DFT results

PBEsol predicts that Sr2MgSb2 (Cmc2_1, no. 36) (remark: doubtful) has an average high-frequency dielectric constant of 10.05, a direction-averaged lattice contribution to the thermal conductivity at 300 K of 1.747 W m-1 K-1, a Tr(κ_L)/3 at 300 K with zero isotopic mass variance of 1.755 W m-1 K-1 and an isotropically averaged refractive index n(λ → ∞) of 3.171.

HSE06 predicts that Gd2AsN (P4/mmm, no. 123) has a net magnetic moment μ of 3.50 μB/atom.

r2SCAN gives SrCu3O4 (P4/mmm, no. 123) (remark: doubtful) a formation energy from the elements of -1.30 eV/atom.

HISS predicts that FePdRhGe (F-43m, no. 216) (remark: doubtful: the run may have ended in a false, metastable or unconverged electronic or spin state; without LO-TO splitting) has a highest optical phonon frequency at Γ of 234 cm-1.

PET-OMat-S (machine-learned potential) predicts that Sn2GeSi (Pmm2) has a Debye temperature (elastic) of 260.5 K.

r²SCAN+SOC predicts that La3Ga2 (I4/mmm) has a formation energy from the elements of -0.47 eV/atom.

WC predicts that Ag6Al (C2/m, no. 12) has an average DOS within approximately ±0.2 eV of the Fermi level of 0.288 states/eV per atom.

LDA gives CaAu2Se2 (P-3m1, no. 164) a lowest ω_opt(Γ) (< 0 if imaginary) of -64.03 cm-1.

B1WC predicts that SrSn2Br5Cl (Cm, no. 8) (keeping the SrPb2Br5Cl lattice) has a calculated E_gap of 3.52 eV.

r²SCAN+SOC predicts that ordered Pb2CdSe2.5Te0.5 (P-3m1, no. 164) (remark: doubtful: the gap is so narrow that the bands may be inverted) has a conduction-band effective mass of 0.15 m_e.

PET-MAD-S 1.6 (machine-learned potential) gives CaZn2Ga3 (P6/mmm, no. 191) a C11 of 77.85 GPa, a C12 of 41.69 GPa, a C13 of 30.59 GPa, a C33 of 112.0 GPa and a C44 of -0.72 GPa.

r2SCAN gives TaWN2 (Cmc2_1, no. 36) a cell volume per atom of 10.5 Å^3/atom.

HSE06 gives NaHF (C2/m, no. 12) a calculated E_gap of 8.36 eV.

r²SCAN+D3(BJ) predicts that ordered Al2Sn0.5Si0.5Se (I-4, no. 82) has a cell volume per atom of 24.8 Å^3/atom.

rMS-RPBEl gives ordered Sn0.5Si0.5O2 (Pnc2, no. 30) a cell volume per atom of 10.1 Å^3/atom.

r2SCAN predicts that CrB-type YSi (-4.5% strain along the [010] axis, no transverse cell relaxation) has an average DOS within approximately ±0.2 eV of the Fermi level of 0.472 states/eV per atom, a mean magnitude of the group velocity on the Fermi surface of 4.764 10⁵ m/s, a strain energy E_s of 32.25 meV per atom and an applied uniaxial stress (σ > 0 for tension) of -11.13 GPa.

PBEsol gives ordered Ba0.5Ca0.5As (P-6m2, no. 187) a formation energy from the elements of -1.08 eV/atom.

PBEsol predicts that Ti2IrAl2 (P-1) (remark: doubtful: it relaxed to a cell whose proportions differ from the given one's by over 8%) has a cell volume per atom of 15.0 Å^3/atom.

vdW-DF-C09 gives YAuAgGa (Imm2, no. 44) an average DOS within approximately ±0.4 eV of the Fermi level of 0.374 states/eV per atom.

PBEsol on HSE06 bands + spin-orbit coupling gives LiSrSb (P4/nmm, no. 129) an orientation-averaged electron mobility at 300 K of 77.34 cm²/Vs, an electron mobility in the ab plane at 300 K of 115.3 cm²/Vs, a c-axis component of the electron mobility tensor at 300 K of 1.394 cm²/Vs, a μ_h (300 K, directional average) of 96.71 cm²/Vs, a hole mobility within the (001) plane at 300 K of 138.5 cm²/Vs and a hole mobility parallel to c at T = 300 K of 13.16 cm²/Vs.

rigid-ion Morse (force field) predicts that MnSiO3 (R-3, no. 148) (remark: without LO-TO splitting) has a highest optical phonon frequency at Γ of 903 cm-1.

HISS gives TiPt6Pd (P4/mmm, no. 123) (remark: without LO-TO splitting) a highest optical phonon frequency at Γ of 210 cm-1.

vdW-DF2 gives O1-NiO2 (P-3m1) (remark: doubtful: it relaxed to a cell whose proportions differ from the given one's by over 8%) a lowest ω_opt(Γ) (< 0 if imaginary) of 455.9 cm-1.

HSE06 gives RuCuZnSn (F-43m, no. 216) (remark: doubtful: differences from other cells or methods may come from unequal k-meshes, smearings or other settings) a polycrystalline shear modulus in the Voigt-Reuss-Hill approximation of 23.38 GPa, an E_Hill of 66.71 GPa, a C11 of 152.4 GPa, a C12 of 151.0 GPa and a C44 of 74.39 GPa.